hydroxyl-covered monoclinic HfO2(-111) with OH densities of 2.3 nm⁻² (terminal) and 2.3 nm⁻² (bridging), surface O atom (bonded to 3 Hf, and to Si of the adsorbate; 1.0 Å below the adsorbate-free surface's top heavy atom) beside reacted SiCl4 (split into Cl3Si (on Hf and O) and Cl (on Hf)), surface coverage 0.76 nm⁻² by r2SCAN+rVV10 (remark: other products may be lower) => shortest bond length O-Hf 2.30 Å, longest bond length O-Hf 2.39 Å, bond length O-Si (to the adsorbate) 1.75 Å